NaBr·2H2O (P21/c): theory against experiment

Density. Calculations give 2.29 g/cm³ with r²SCAN+rVV10. Experiment gives 2180 kg/m³, or 2.18 g/cm³ (298 K) and 2.176 g/cm³.

Formation energy. Calculations give -1.25 eV/atom with r²SCAN+rVV10. Measurements give -953 kJ/mol for NaBr(H2O)2, or -1.23 eV/atom (formation enthalpy, monoclinic, 298 K) and -951.9 kJ/mol for NaBr(H2O)2, or -1.233 eV/atom (formation enthalpy).